Computed values

Crystal; Symmetry; Method; Theoretical band gap [eV]
K3Ag2Cu2O8; P-1, #2; r2SCAN; 0.0
Li4Cu2Se3; I-4m2, #119; DD-r2SCANH with spin-orbit coupling; 2.7
NaTi2Cl6; R3, #146; r2SCAN+U+rVV10; 0.8
AgSnF6; P-1, #2; HSE06; 2.9
SrCaPb; P-62m; HSE06; 0.1
Ca2YInSe4; Cmmm, #65; r2SCAN+rVV10; 0.7
BiTe2Br4; P-1, #2; HSE06; 1.4
GaGeTe; P-3m1, #164; DD-r2SCANH with spin-orbit coupling; 1.0